{"compound": "gaseous RuCpH(CO)", "system": "name: carbonyl(cyclopentadienyl)hydridoruthenium", "method": "ωB97M-V without VV10//ωB97X-D3(BJ)", "remark": "not checked against measurements", "mean static electronic polarizability [Å³]": 15.3}
{"compound": "gaseous GeH2(GeH3)", "system": "name: (germyl)dihydridogermanium", "method": "ωB97M-V without VV10//ωB97X-D3(BJ)", "remark": "not checked against measurements", "mean static electronic polarizability [Å³]": 10.8}